Computed values

MoSc5N6 [C2/m] / r2SCAN / elastic shear modulus: 173 GPa / Young's modulus E: 412 GPa
AlIn2N3 [Cmc2_1] / PBEsol / elastic shear modulus: 72 GPa / Young's modulus E: 188 GPa
pseudobrookite TiSc2O5 / r2SCAN+rVV10 / elastic shear modulus: 69 GPa / Young's modulus E: 184 GPa
KCuZrS3 [Cmcm] / r2SCAN+rVV10 / elastic shear modulus: 31 GPa / Young's modulus E: 76 GPa
V2CuCaO7 [P2_1/c] / r2SCAN+U / elastic shear modulus: 22 GPa / Young's modulus E: 53 GPa
sulvanite-type NbCu3Se4 / r2SCAN / elastic shear modulus: 25 GPa / Young's modulus E: 61 GPa
MgBi6O12 [R-3] / r2SCAN / elastic shear modulus: 37 GPa / Young's modulus E: 100 GPa
Cr3AlCa6Si6O24 [C2/c] / r2SCAN+U / elastic shear modulus: 98 GPa / Young's modulus E: 246 GPa
Sb3TeSe2 [P-3m1] / r2SCAN+D4 / elastic shear modulus: 19 GPa / Young's modulus E: 48 GPa
CaAu3Si [P4/nmm] / r2SCAN / elastic shear modulus: 23 GPa / Young's modulus E: 65 GPa
Sc5Pt4Hg [R-3m] / r2SCAN / elastic shear modulus: 35 GPa / Young's modulus E: 96 GPa
Sc5SbSe4 [C2/m] / r2SCAN / elastic shear modulus: 45 GPa / Young's modulus E: 114 GPa
InNa3O3 [P-1] / r2SCAN / elastic shear modulus: 21 GPa / Young's modulus E: 54 GPa
AlDy4S2 [Cmcm] / r2SCAN / elastic shear modulus: 41 GPa / Young's modulus E: 104 GPa
Ta2O3(TeO3)2 [P21/c] / r2SCAN+rVV10 / elastic shear modulus: 35 GPa / Young's modulus E: 86 GPa
PbHg5 [Pmmn] / PBEsol / elastic shear modulus: 4 GPa / Young's modulus E: 11 GPa